DFT results

r²SCAN with HSE06 band edges gives a W interstitial defect (Wᵢ) in ceria (cerium(IV) oxide) (space group Fm3̄m, No. 225) (growth conditions giving the lowest defect formation energy) (remark: further charges may be stable) a formation energy at the VBM for charge state +5 of -9.27 eV, a formation energy at the VBM for charge state +4 of -7.69 eV, a formation energy at the VBM for charge state +3 of -5.68 eV and a formation energy at the VBM for charge state +2 of -3.65 eV.

r2SCAN gives double perovskite strontium aluminum tantalate (space group Fm3̄m, No. 225) (at a temperature of 600 K) a phonon thermal conductivity (κph) of 4.4 W m⁻¹ K⁻¹, a lattice thermal conductivity without isotope scattering of 4.4 W m⁻¹ K⁻¹, a lattice contribution to the thermal conductivity with 100 nm grains of 4.1 W m⁻¹ K⁻¹, a thermal diffusivity of the lattice of 1.3 mm²/s, a heat-capacity-weighted anharmonic linewidth-to-frequency ratio in percent of 4.7 and a size of cubic forces relative to harmonic forces in per cent for classical thermal motion of 17.

r2SCAN gives Ba₈Mg₂Ag (space group C2/m, No. 12) a calculated bandgap of 0.00 eV.

r²SCAN+rVV10 predicts that Gd₆IrI₁₀ (space group P1̄, No. 2) has a zz component of the Ir electric-field-gradient tensor in its principal axis system of 42.1 ×10²¹ V/m², a (Vxx − Vyy)/Vzz at the Ir site of 0.39, a magnitude of CQ(Ir) of 830 MHz and a highest ν_NQR(Ir) of 425 MHz.

r²SCAN with spin–orbit coupling gives YCo₆P₄ (space group P6̄m2, No. 187) a magnetocrystalline anisotropy constant of 0.093 MJ/m³ and a MAE of 0.012 meV per magnetic atom.

r²SCAN with spin–orbit coupling predicts that IrPd₂Pt (space group P4mm, No. 99) has an Ir orbital moment for magnetization along the c axis of 0.104 μ_B, a Pt orbital moment for magnetization along the c axis of 0.027 μ_B, a mL(Ir) with spins along the a direction of 0.069 μ_B and a mL(Pt) with spins along the a direction of 0.045 μ_B.

r2SCAN predicts that Cu2ZnIn2S5 (space group Cm) has a square root of the per-axis mean-square displacement (MSD) of Cu at 298 K of 0.131 Å, a square root of the per-axis mean-square displacement (MSD) of Zn at 298 K of 0.111 Å, a square root of the per-axis mean-square displacement (MSD) of In at 298 K of 0.103 Å and a square root of the per-axis mean-square displacement (MSD) of S at 298 K of 0.099 Å.

HSE06 with spin–orbit coupling gives hole carriers in sodium octahydridotriborate (space group Pmn2₁, No. 31) a (S²σ/τ)_max at T = 300 K of 11 ×10¹⁰ W/(m K² s), a (S²σ/τ)_max at T = 600 K of 21 ×10¹⁰ W/(m K² s) and a (S²σ/τ)_max at T = 900 K of 25 ×10¹⁰ W/(m K² s).

r2SCAN gives Nb2MoIr (space group P4/mmm) a zz component of the Ir electric-field-gradient tensor in its principal axis system of -24.5 ×10²¹ V/m², a (Vxx − Vyy)/Vzz at the Ir site of 0.00, a magnitude of CQ(Ir) of 484 MHz and a highest ν_NQR(Ir) of 242 MHz.

r2SCAN predicts that La₂AuZn₄Si₃ (space group P4̄m2, No. 115) has a magnitude of CQ(Au) of 303 MHz and a highest ν_NQR(Au) of 152 MHz.

r2SCAN predicts that BaPt₂Ga₅ (space group Immm, No. 71) has a zz component of the Pt electric-field-gradient tensor in its principal axis system of 2.30 ×10²¹ V/m² and a (Vxx − Vyy)/Vzz at the Pt site of 0.17.

r2SCAN predicts that YIrC2 (space group Amm2) has a (Vxx − Vyy)/Vzz at the Y site of 0.25, a zz component of the Ir electric-field-gradient tensor in its principal axis system of 58.1 ×10²¹ V/m², a (Vxx − Vyy)/Vzz at the Ir site of 0.18, a magnitude of CQ(Ir) of 1146 MHz and a highest ν_NQR(Ir) of 576 MHz.

r²SCAN+rVV10 predicts that Sr4AsSe2 (space group Cmcm) has a number of electrons in occupied 4s states per As atom of 1.8, an occupied As 4s band center relative to the valence band maximum of -10.00 eV, a number of electrons in occupied 4p states per As atom of 4.9, an occupied As 4p band center relative to the valence band maximum of -1.92 eV, a number of electrons in occupied 4p states per Se atom of 5.4 and an occupied Se 4p band center relative to the valence band maximum of -3.69 eV.

r²SCAN+rVV10 with HSE06 band edges predicts that Pbcm TlF(100) on Pnnm FeSe2(001) has a band offset VBM(TlF) − VBM(FeSe₂) of -1.30 eV and a band offset CBM(TlF) − CBM(FeSe₂) of 0.58 eV.

r2SCAN predicts that YbHgSn (space group P6₃mc, No. 186) has a zz component of the Hg electric-field-gradient tensor in its principal axis system of 7.91 ×10²¹ V/m², a (Vxx − Vyy)/Vzz at the Hg site of 0.00, a magnitude of CQ(Hg) of 74.0 MHz and a highest ν_NQR(Hg) of 37.0 MHz.

r²SCAN+rVV10 predicts that the 197Au Mössbauer parameters of TlAuSnS₃ (space group P2₁/m, No. 11) has a quadrupole splitting ΔEQ of Au of -5.13 mm/s, a zz component of the Au electric-field-gradient tensor in its principal axis system of -48.4 ×10²¹ V/m² and a (Vxx − Vyy)/Vzz at the Au site of 0.03.